Q: What does r2SCAN ΔSCF on r2SCAN+rVV10 geometries give for an N atom (in C2H6N; bonded to 2 C, and to Hf of the surface) of the adsorbed product of the step Ta(NMe2)5 → Ta(NMe2)4* + NMe2* on clean (-111)-oriented monoclinic HfO2 surface (0.76 nm⁻² coverage) (remark: its lab check passed, but had no case like this; the product may have lower forms)?
A: The N 1s core-level binding energy (CLBE, from the surface's pre-adsorption vacuum level, aligned to one measured peak) is 402.17 eV.